First-principles data

Formula; Symmetry; System; Functional; Remark; Result
the gas-phase dissociation C2F4⁺ → CF2⁺ + CF2; -; parent molecule: tetrafluoroethylene; ωB97M-V//ωB97X-D3(BJ); not checked against measurements; dissociation energy at 0 K 4.42 eV
gaseous Ti(MeCp)Br3⁻; -; doublet, anion of: tribromo(methylcyclopentadienyl)titanium; ωB97X-D3(BJ); -; "Hirshfeld charge of the titanium atom 0.22 e; Hirshfeld charge q(MeCp) -0.22 e; lowest Hirshfeld partial charge on any Br atom -0.35 e; most positive Hirshfeld charge on a single Br atom -0.33 e; spin population (Hirshfeld) of the titanium atom 0.86; Hirshfeld-partitioned spin population of the methylcyclopentadienide ligand 0.04"
amorphous SiO2 with 4.1 OH per nm²; -; inhibitor layer of pivalic acid (bound by tBuCOOH + OH* → C5H9O2* + H2O), 1.45 nm² cell; HSE06-D3(BJ)//r2SCAN+rVV10; "r2SCAN+rVV10 missed its lab check on layers' densities and losses; one patch of a glass that a learned potential made; the slab has a lower form"; areal density at saturation (limit: no sites left, or further molecules bound more than 0.7 eV less strongly than the first) 2.8 molecules per nm²
low-density a-InGaZnO4 (ρ = 4.75 g/cm³); -; "In atom (neighbours O at 2.07, 2.07, 2.12, 2.20 and 2.26 Å; nearest metal Zn at 2.78 Å; 2.59 Å from the defect) at an O vacancy (charge +1; the missing O was bonded to 2 In, 1 Ga and 1 Zn; nearest metals Ga at 2.1 Å, In at 2.1 Å, Zn at 2.6 Å, In at 2.6 Å and Zn at 3.5 Å)"; DFT-r2SCAN; "not checked against measurements; a learned potential made the glass; this method's Ga and In couplings were 30 to 70% too small in two measured radicals; the isotropic part lacks core polarization; this form is never the stable one in HSE06"; "a_iso(¹¹⁵In) 103 MHz; ¹¹⁵In hyperfine coupling tensor principal component (smallest in magnitude) 101 MHz; ¹¹⁵In A-tensor principal value (middle by absolute value) 101 MHz; A_max(¹¹⁵In) (hyperfine principal value of largest magnitude) 105 MHz"
tetragonal (P42/nmc) HfO2 with Lu on 12.5% of the cation sites and Nb on 12.5% of the cation sites; -; stress-free, one quasi-random Hf24Lu4Nb4O64 cell; r2SCAN+rVV10; not checked against measurements; "shortest edge length of the pseudo-cubic unit cell 5.067 angstrom; bpc (apc ≤ bpc ≤ cpc) 5.082 angstrom; longest edge of the pseudocubic cell 5.167 angstrom"
C-doped InAs (F-43m, 6.6×10²⁰ cm⁻³, 3.7% of As sites substituted); -; periodically repeated neutral impurity, at the pure host's r2SCAN+rVV10 lattice constants, SOC not included; HSE06 on r2SCAN geometries; not checked against measurements; "Fermi level position below the VBM in a rigid-band model of the undoped host with the same number of holes 0.212 eV; N(EF) of the undoped host with rigid bands at the same hole concentration 4.8e+21 per eV per cm³"
bare molybdenum(110); -; "reaction Ru(EtCp)2 → Ru(EtCp)* + EtCp* (Ru(EtCp)2 = bis(ethylcyclopentadienyl)ruthenium) at a full inhibitor layer of butylphosphonic acid (bound by BuPO3H2 → PC4H10O3* + ½ H2; 5.9 per nm²), supercell area 1.54 nm², p_gas = 10 Pa"; transition-state theory on rev-vdW-DF2//r2SCAN+rVV10; "not checked against measurements; a structure isn't fully relaxed; a surface atom is drawn up, over an unknown barrier; from a constrained structure, not a true saddle; its electronic state is in doubt; with estimated vibrations"; common logarithm of the forward reaction rate coefficient (per second, from the adsorbed state) at 250 °C -76.2
dissociative electron ionisation of an isolated SiCl(NCO) molecule into Si(NCO)⁺, atomic chlorine and 2 outgoing electrons; -; -; PBE0-D3(BJ)//ωB97X-D3(BJ); not checked against measurements; thermochemical threshold at 0 K 11.44 eV
cubic ruthenium aluminide; Pm-3m; freestanding 1.04 nm thick membrane with (100) surface orientation, made, thickness 7 atomic layers, two Al-terminated surfaces, plus an ordered top-side N adlayer, areal density 5.6 at./nm², T = 300 K, I ∥ [011]; PBEsol on rescaled r2SCAN geometries; not checked against measurements; "ballistic conductance normalised to width 7.69 G₀/nm; area-normalized ballistic conductance 0.572 ×10¹⁵ S/m²; ballistic G/A as a fraction of the bulk value 0.417; conductivity relative to bulk at the same constant relaxation time 0.437; ballistic conductance ratio G/G_clean (same crystallographic direction) 0.732"
hydroxylated monoclinic ZrO2(-111), with 4.5 bridging OH per nm²; -; "O atom (in C6H17N2OZr; bonded to H and Zr, and to Zr of the surface) of the adsorbed product of the step O-Zr(NEtMe)3* + H2O → O-Zr(NEtMe)2(OH)* + HNEtMe (earlier: Zr(NEtMe)4 binds at O-H and loses NEtMe as HNEtMe), coverage 0.75 per nm²"; HSE06 ΔSCF on r2SCAN+rVV10 geometries; "not checked against measurements; the product may have lower forms"; O 1s binding energy shift relative to O bonded to 2 H in gas-phase H2O -3.36 eV
one Sc atom on a free-standing 1H-WSe2 monolayer with a top-bottom Se vacancy pair at the closest possible separation; -; -; r2SCAN+rVV10; not checked against measurements; penetration barrier through the sheet from the landing site 2.70 eV
F-terminated Si(100)-(2×1) (one F per dimer atom); -; "etch step (*O)(*Si)(*SiF)SiF + HF(g) → (*O)(*Si)SiF2 + *SiHF (HF breaking the Si-Si dimer bond; O inserted in one of its back bonds), 1.18 nm² supercell"; r2SCAN+rVV10; not checked against measurements; "energy of adsorption before reaction (negative = favourable) -0.40 eV; E(product) − E(separated reactants) -2.04 eV"
3C-silicon carbide; F-43m; Mo substituting for C, net charge +2, off-centre Mo in the optimised geometry; PBEsol (partly with r2SCAN force constants) + T-matrix; "not checked against measurements; the defect's scattering is probably a little low; a weak resonance can come from the cell's size; from a small supercell, whose images affect the defect strongly"; phonon-scattering resonance frequency f_res 3.5 THz
adsorbed CH3C(C)CCH on Ru(0001); -; -; rev-vdW-DF2; -; "Bader charge on the adsorbate (net) -0.92 e; work-function difference between the surface with and without the adsorbate, one adsorbate per 1.02 nm² -0.62 eV; highest harmonic vibrational frequency of the adsorbate 3043 cm^-1"
O2 on the Co/Si-terminated (110) surface of CoSi2; -; -; rev-vdW-DF2; this method missed its lab check on binding energies; "G_ads (harmonic), 10 Pa, 200 °C -1.88 eV; G_ads (harmonic), 10 Pa, 300 °C -1.64 eV; G_ads (harmonic), 10 Pa, 400 °C -1.40 eV"
amorphous Ga-Zn-O with Ga:Zn = 1:5; -; "H atom (neighbours Zn at 1.66 Å (which has 3 O), Zn at 1.72 Å (3 O); nearest O at 2.69 and 2.71 Å) at an O vacancy holding one H (charge 0; as H on metal; the missing O was bonded to 5 Zn; nearest metals Zn at 2.0 Å, Zn at 2.2 Å, Zn at 2.2 Å, Zn at 2.4 Å and Zn at 2.4 Å)"; DFT-r2SCAN; "not checked against measurements; a learned potential made the glass; it may ionize in a larger cell; this form is never the stable one in HSE06"; "¹H isotropic hyperfine coupling constant 51.8 MHz; weakest principal hyperfine coupling to the hydrogen-1 nucleus 48.8 MHz; ¹H hyperfine coupling tensor principal component (intermediate in magnitude) 49.2 MHz; ¹H HFCC (largest-magnitude principal component) 57.3 MHz"